Computed values

Within DFT (r2SCAN), La2CuZn2 (C2/m) is found to have a nearest neighbours (Zn–Zn) of 2.49 Å, a nearest neighbours (Cu–Zn) of 2.51 Å, a nearest neighbours (La–Cu) of 3.02 Å and a nearest neighbours (La–Zn) of 3.02 Å.

C12H11Cl2MnN5O (Cc) was studied in r2SCAN+rVV10, where its nearest neighbours (Mn–Cl) equals 2.31 Å.

Ti2VAlC (P4/mmm) was studied in DFT (r2SCAN), where its nearest neighbours (V–C) equals 1.99 Å, its nearest neighbours (Ti–C) equals 2.09 Å and its nearest neighbours (Ti–Al) equals 2.89 Å.

Ti3Nd2O8Cl2 (Pbcn) was studied in DFT (r2SCAN), where its nearest neighbours (Ti–O) equals 1.78 Å, its nearest neighbours (Nd–O) equals 2.33 Å and its nearest neighbours (Nd–Cl) equals 2.83 Å.

Within r2SCAN+rVV10, YTe (P-6m2) is found to have a nearest neighbours (Y–Te) of 3.11 Å.

Within r2SCAN+rVV10, Pt2Ba3Sb3 (Cmcm) is found to have a nearest neighbours (Pt–Sb) of 2.68 Å, a nearest neighbours (Ba–Sb) of 3.40 Å and a nearest neighbours (Ba–Pt) of 3.49 Å.

PdCsPS4 (I4/mcm) was studied in r2SCAN+rVV10, where its nearest neighbours (P–S) equals 2.05 Å, its nearest neighbours (Pd–S) equals 2.33 Å and its nearest neighbours (Cs–S) equals 3.59 Å.

BeLa2SiN (P21/m) was studied in DFT (r2SCAN), where its nearest neighbours (Be–N) equals 1.62 Å, its nearest neighbours (Be–Si) equals 2.34 Å and its nearest neighbours (La–N) equals 2.46 Å.

Within DFT (r2SCAN), Na2HgGaF8 (Cmmm) is found to have a nearest neighbours (Ga–F) of 1.83 Å, a nearest neighbours (Hg–F) of 2.02 Å and a nearest neighbours (Na–F) of 2.21 Å.

Within DFT (r2SCAN), VTaTi2C4 (P2/m) is found to have a nearest neighbours (V–C) of 2.14 Å, a nearest neighbours (Ti–C) of 2.15 Å and a nearest neighbours (Ta–C) of 2.17 Å.

ZnRb2AsH (P21/m) was studied in r2SCAN+rVV10, where its nearest neighbours (Zn–H) equals 1.69 Å, its nearest neighbours (Zn–As) equals 2.41 Å and its nearest neighbours (Rb–H) equals 2.89 Å.

Within DFT (r2SCAN), Cd2PtLi (Fm-3m) is found to have a nearest neighbours (Li–Cd) of 2.81 Å and a nearest neighbours (Pt–Cd) of 2.81 Å.